DFT results

At the r²SCAN level, Mn substituting for W in Mo3WTaN5 (P3m1, trigonal) (1 in 4) shows a density of states within about 0.4 eV of the Fermi level of 0.449 states/eV per atom, a spin polarisation near the Fermi level of 2.54 % and a largest spin moment on one atom of 3.770 μB. At the HSE06+D3(BJ) level, ordered Ta0.5Nb0.5MoS4 (Pmm2, orthorhombic) shows a density of states within about 0.4 eV of the Fermi level of 0.254 states/eV per atom. At the HSE level, Si substituting for As (site 1 of 2) in In8N3As5 (I-4m2) (1 in 10) shows a density of states within about 0.4 eV of the Fermi level of 0.134 states/eV per atom. At the optB88-vdW level, Ca5Ge3 (I4/mcm, tetragonal) (remark: doubtful: the average over energy may be far from the value at the Fermi level itself, and can even change the other way) shows a density of states within about 0.4 eV of the Fermi level of 0.533 states/eV per atom. According to HSE, neutral antisite Zn on the Mg sublattice (next to 3 Mg, 1 Sn and 12 Zn) in SnZn8Mg3 (P3m1, trigonal) (36-atom cell) has a density of states within about 0.4 eV of the Fermi level of 0.242 states/eV per atom. According to HSE, C substituting for N (site 2 of 2) in TaCrN (P31m) (1 in 9) has a density of states within about 0.4 eV of the Fermi level of 0.431 states/eV per atom. According to HSE, AlCu4Sr2Ge3 (C222, orthorhombic) has a density of states within about 0.4 eV of the Fermi level of 0.360 states/eV per atom. According to GGA-PBEsol, O substituting for N in MoN (molybdenum mononitride) (P63/mmc, hexagonal) (25% O) has a density of states within about 0.4 eV of the Fermi level of 0.572 states/eV per atom. According to r²SCAN, Ag substituting for Cu (site 1 of 2) in SrCu3 (R-3m) (4.17% Ag) has a density of states within about 0.4 eV of the Fermi level of 0.368 states/eV per atom. At the r²SCAN level, MoSnS3Se (C2/m, monoclinic) shows a density of states within about 0.4 eV of the Fermi level of 0.403 states/eV per atom. According to r²SCAN, neutral antisite Hf on the Cu sublattice (12-fold site) in Cu4Hf3Si2 (P-62m, hexagonal) (27-atom cell) has a density of states within about 0.4 eV of the Fermi level of 0.419 states/eV per atom. At the HSE level, PuSi (plutonium monosilicide) (Pnma, orthorhombic) shows a density of states within about 0.4 eV of the Fermi level of 0.315 states/eV per atom, a spin polarisation near the Fermi level of 14.95 % and a largest spin moment on one atom of 5.075 μB. According to GGA-PBEsol, Se substituting for P in LaRhP (P63/mmc) (1 in 8) has a density of states within about 0.4 eV of the Fermi level of 0.705 states/eV per atom. At the HSE level, a neutral Nb monovacancy (site 5 of 5) in MoNb14Ta (P4/mmm, tetragonal) (32-atom cell) shows a density of states within about 0.4 eV of the Fermi level of 0.997 states/eV per atom. At the GGA-PBEsol level, In substituting for Al in MnAl (manganese aluminum) (P4/mmm, tetragonal) (1 in 16) shows a density of states within about 0.4 eV of the Fermi level of 0.594 states/eV per atom, a spin polarisation near the Fermi level of -40.64 %, a net spin moment of the cell of 36.41 μB and a largest spin moment on one atom of 2.324 μB. At the r²SCAN level, neutral antisite Au on the Pd sublattice in AuPdRhZr (Pmmm, orthorhombic) (32-atom cell) (remark: doubtful: the average over energy may be far from the value at the Fermi level itself, and can even change the other way) shows a density of states within about 0.4 eV of the Fermi level of 0.553 states/eV per atom. According to BEEF-vdW, a neutral Ga-on-Ge antisite (site 3 of 3) in La2Cu3GaGe4 (P-4m2) (30-atom cell) has a density of states within about 0.4 eV of the Fermi level of 0.302 states/eV per atom. According to HSE, ordered ScAs0.5Sb0.5 (C2/m, monoclinic) has a density of states within about 0.4 eV of the Fermi level of 0.127 states/eV per atom. According to GGA-PBEsol, Ag2ScSr (P4/mmm, tetragonal) has a density of states within about 0.4 eV of the Fermi level of 0.786 states/eV per atom. At the MGGAC level, Cd substituting for Mg (next to 4 Mg and 12 Ni) in Mg3YNi8 (R3m) (1 in 12) shows a density of states within about 0.4 eV of the Fermi level of 0.852 states/eV per atom. At the r²SCAN+SOC level, As substituting for Sn in SnIr (P-3m1, trigonal) (1 in 18) shows a density of states within about 0.4 eV of the Fermi level of 0.421 states/eV per atom. At the BEEF-vdW level, PbYb (P4/mmm, tetragonal) (remark: doubtful) shows a density of states within about 0.4 eV of the Fermi level of 0.432 states/eV per atom. According to optPBE-vdW, Ga substituting for Ge in GeSi6C (R3m, rhombohedral) (1 in 4) has a density of states within about 0.4 eV of the Fermi level of 0.128 states/eV per atom. At the HISS level, Ru6CaP4 (P-6m2, hexagonal) shows a density of states within about 0.4 eV of the Fermi level of 0.314 states/eV per atom. At the HSE level, BaMg4Pd (Pmma) shows a density of states within about 0.4 eV of the Fermi level of 0.510 states/eV per atom. According to r²SCAN+D3(BJ), ordered InSbSe0.5Te2.5 (Cm, monoclinic) (remark: doubtful: the average over energy may be far from the value at the Fermi level itself, and can even change the other way) has a density of states within about 0.4 eV of the Fermi level of 0.146 states/eV per atom. At the MGGAC level, a neutral Sr monovacancy (next to 4 Ga and 12 Zn) in Ga3Zn8Sr3 (P-1, triclinic) (28-atom cell) shows a density of states within about 0.4 eV of the Fermi level of 0.340 states/eV per atom. According to HSE, Ni5Ge (Cmme) has a density of states within about 0.4 eV of the Fermi level of 0.370 states/eV per atom, a spin polarisation near the Fermi level of -28.02 % and a largest spin moment on one atom of 0.916 μB. At the r²SCAN level, Cd substituting for Nb in L12 Ru3Nb (1 in 8) shows a density of states within about 0.4 eV of the Fermi level of 1.112 states/eV per atom. According to HSE, vanadium substituting for Ta in ordered Zr0.5Ti0.5TaSi4 (C2, monoclinic) (1 in 6) has a density of states within about 0.4 eV of the Fermi level of 0.336 states/eV per atom. According to r²SCAN, Ni substituting for Pd (next to 3 Ir and 9 Pd) in Pd3Ir2 (R-3m, rhombohedral) (1 in 21) has a density of states within about 0.4 eV of the Fermi level of 1.218 states/eV per atom. At the r²SCAN level, Pd substituting for Ni (5-fold site) in TiNi2Si3 (I4/mmm) (1 in 16) shows a density of states within about 0.4 eV of the Fermi level of 0.433 states/eV per atom.